Computed values

orthorhombic Ga2BP3 in Imm2
functional: r²SCAN
direction-averaged hole mass m_h (harmonic mean): 0.245 m0

orthorhombic intermetallic ZrCuAl in Imma
functional: SevenNet-l3i5 (machine-learned potential)
mean atomic volume: 16 A^3/atom

hexagonal nickel germanide NiGe in P63/mmc
functional: r²SCAN
remark: without LO-TO splitting
top zone-centre optical mode: 318 cm⁻¹

KRbLaYTe4 in P2/m, +0.8% biaxial strain in the (001) plane
functional: PBEsol
total energy per atom referenced to zero strain: 0.774 meV/atom
average in-plane stress (tensile positive): 0.415 GPa